Calculated properties

Q: What does HSE06 hybrid DFT give for La1 Nd3 O6 (R-3, rhombohedral)?
A: The elastic modulus E at the HSE06 level is 134 GPa, the shear modulus calculated with the HSE06 hybrid functional is 51 GPa and the bulk modulus of elasticity is 127.3 GPa.

Q: What does DFT (PBEsol) give for inverse Heusler Fe2CoSi (F-43m)?
A: The mass per unit volume is 7.79 g/cc, the signed distance to the hull of all other phases (positive above) is -6 meV per atom and the DOS at EF is 0.38 per eV per atom.

Q: What does r2SCAN meta-GGA give for Ca1 Ga1 Ge1 (P63/mmc, hexagonal)?
A: The modulus of rigidity (G) is 39 GPa and the elastic modulus is 94 GPa.

Task: estimate the r2SCAN meta-GGA result for the (001) surface of Ba2YTaO6 (I4/m).
Answer: surface energy σ 1.1 J/m2

Task: estimate the r2SCAN meta-GGA result for a (0001) slab of ilmenite-type CdTiO3.
Answer: ionization potential 5.8 eV

Task: estimate the r2SCAN meta-GGA result for CsSrH3 (Pm-3m).
Answer: mass loss as H2 in the first decomposition step 0.45 %

Task: estimate the r2SCAN meta-GGA result for the (112) surface of YMgCo2Ni2 (Imm2).
Answer: surface energy σ 1.9 J/m2

Task: estimate the HSE06 hybrid DFT result for Cr1 K1 O7 V2 (P2/c, monoclinic).
Answer: elastic modulus E at the HSE06 level 98 GPa, shear modulus calculated with the HSE06 hybrid functional 39 GPa and bulk modulus of elasticity 67.7 GPa

Task: estimate the rev-vdW-DF2 result for Pt1 Se2 Th1 (P3m1, trigonal).
Answer: mass per unit volume 9.51 g/cc and signed distance to the hull of all other phases (positive above) 234 meV per atom

Q: What does r2SCAN meta-GGA give for La2CuFeO6 (R-3)?
A: The ΔHf is -2.6 eV/atom.

Task: estimate the r2SCAN+D4 result for C3 F3 N3 (C2/c, monoclinic).
Answer: ΔHf -0.7 eV/atom

Q: What does r2SCAN+U+rVV10 give for a (311) slab of O6 Sn1 Ti2 (Pbcn, orthorhombic)?
A: The ionization potential is 7.1 eV.